Simulation summary

Zr2AgAl3 (R-3m) / EAM (force field) / incompressibility 113 GPa
KCuC₂ (#123) / MACE-MPA-0 (machine-learned potential) / incompressibility 39 GPa
CsScSeTe (#160) / PET-OMat-S (machine-learned potential) / incompressibility 33 GPa
Cs2Ac2Se3S (Pm) / PET-OMat-S (machine-learned potential) / incompressibility 29 GPa
PtNi₂Ga (#119) / MACE-MPA-0 (machine-learned potential) / incompressibility 189 GPa
GaAlS₂Se (#8) / SG4 / incompressibility 32 GPa
CdAlBiTe (R3m) / PBEsol / incompressibility 42 GPa
InGaSe₃ (#9) / PET-OMat-S (machine-learned potential) / incompressibility 21 GPa